{"compound": "Cu2ZnGa2Se4S", "space_group": "Cm, #8", "method": "HSE06 hybrid DFT", "remark": "doubtful: it includes the strain energy of another functional's geometry", "alloy formation enthalpy from the Cm parent compounds Cu2ZnGa2S5 and Cu2ZnGa2Se5 [meV per atom]": 8.509}